unsupported 2-cation-layer ZrO₂ (111) slab cleaved from the centrosymmetric orthorhombic Pbcn phase, indexed on a 5.0 × 5.6 × 5.2 Å cell, bare | r²SCAN+rVV10 (remark: not checked against measurements; the Pbcn crystal isn't quite a minimum; it may have no barrier to the lower form; only metastable) | surface stress σ_s parallel to the 7.22 Å side of the cell (+ tensile, − compressive): 1.90 N/m | surface stress perpendicular to the 7.22 Å cell edge (tensile positive): 1.90 N/m | magnitude of the surface shear stress along the 7.22 Å cell edge: 0.42 N/m